First-principles data

crystal	theory	remark	bond strength (BDE, 0 K) [eV]
gas-phase dissociation SiMe2Cl → SiMeCl + CH3	PBE0-D3(BJ)//ωB97X-D3(BJ)	not checked against measurements	2.54
Cl atom loss from gaseous RuClBr to form RuBr	r2SCAN-D4//ωB97X-D3(BJ)	not checked against measurements	4.14
gas-phase dissociation MoMeCl3 → MoCl3 + CH3	PBE0-D3(BJ)//ωB97X-D3(BJ)	not checked against measurements	2.26
Cl atom loss from gaseous TiFCl2 to form TiFCl	r2SCAN-D4//ωB97X-D3(BJ)	not checked against measurements	4.84